{"formula": "hcp Er(0001)", "case": "8.6 Å thick film", "experiment": "Er (A3 (hcp), P63/mmc): work function = 3.12 eV (thermionic)", "xc": "r2SCAN", "remark": "doubtful", "electron work function [eV]": 3.57}
{"formula": "Ti4TaAl5(110)", "sg": "P4/mmm", "case": "7.9 Å thick film", "xc": "r2SCAN+SOC", "electron work function [eV]": 4.11}
{"formula": "Ni2Al5(001)", "sg": "C2/c", "case": "13.2 Å thick film", "xc": "r2SCAN", "electron work function [eV]": 4.47}
{"formula": "AgInBi(001)", "sg": "Immm", "case": "17.6 Å thick film", "xc": "vdW-DF3-opt1", "electron work function [eV]": 4.53}
{"formula": "GaSb(10-11)", "sg": "R-3m", "case": "11.1 Å thick film", "experiment": "GaSb (cubic, F-43m): work function = 4.76 eV (300 K)", "xc": "HSE12s", "electron work function [eV]": 4.57}
{"formula": "MgLaZnIn2(100)", "sg": "I-4m2", "case": "9.0 Å thick film", "xc": "MS0", "electron work function [eV]": 3.23}
{"formula": "CaPd2Sn", "sg": "P63/mmc", "case": "(10-10) surface, 11.8 Å film", "xc": "SCAN+rVV10", "electron work function [eV]": 3.58}
{"formula": "Ba4Ag2N", "case": "slab model of the (010) surface, roughly 12 angstroms thick, using the ordered phase's crystallographic axes, outermost barium atoms replaced by calcium", "xc": "PBEsol", "electron work function [eV]": 2.47}